Mn2AlIn3 (space group Fmmm) was studied in GGA-PBEsol, where its magnetic moment per atom equals 0.6 μ_B/atom.